DFT results

| Compound | Space group | Case | Theory | Remark | Electron effective mass [electron masses] | observed |
|---|---|---|---|---|---|---|
| CdLaScO4 | I4mm | - | r²SCAN | - | 0.70 | - |
| K4ZnP2 | R-3m | +4.5% shear strain between [0001] and [1-100] | GGA-PBE | - | 0.27 | - |
| scandium orthoniobate | P2₁, #4 | - | r²SCAN | doubtful | 2.96 | - |
| HfZrTi₂O₈ | C2/m, #12 | - | GGA-PBEsol | - | 1.09 | - |
| collinsite (Ca₂MgH₄P₂O₁₀) | - | (001) in-plane biaxial strain of -2% | vdW-DF-C09 | - | 0.48 | - |
| ordered Sn₀.₅Si₀.₅O₂ | I4₁md, #109 | (001) in-plane biaxial strain of +2.4% | GGA-PBEsol | - | 0.27 | - |
| Li2TaNbO6 | C2 | +3% uniaxial strain along [001] | PW91 | doubtful | 5.93 | - |
| ordered In₀.₅Ga₀.₅Se | P3m1, #156 | -3% uniaxial strain parallel to [112̄0] | rev-vdW-DF2 | - | 0.08 | - |
| Ga2AlBN4 | Pm | - | vdW-DF | - | 0.32 | - |
| potassium hexaiodotellurate(IV) | Fm3̄m, #225 | - | r²SCAN | - | 0.28 | - |
| ordered Sn₀.₂₅Si₀.₇₅O₂ | Immm, #71 | - | PBE+D3 | - | 0.34 | - |
| alpha-germanium(II) sulfide | - | (100) in-plane biaxial strain of +3.6% | rev-vdW-DF2 | - | 0.31 | - |
| Sr₃Ti₂SnO₉ | P4/mmm, #123 | - | GGA-PBEsol | - | 0.60 | - |
| YLuTa₂O₈ | P2, #3 | (010) in-plane biaxial strain of +2.4% | r²SCAN | - | 1.91 | - |
| HgGa2S4 | P-42m | - | GGA-PBE | - | 0.16 | - |
| wurtzite gallium(III) phosphide | P6₃mc, #186 | (0001) in-plane biaxial strain of +0.75% | LDA | - | 0.17 | GaP (F-43m): electron mass = 0.25 m_e (n-type, cyclotron mass, B along [100], pulsed-field cyclotron resonance) |